Simulation summary

| formula | space group | theory | energy of formation [eV/atom] |
|---|---|---|---|
| TiHfSrBaO6 | Pmm2 | PBE | -3.21 |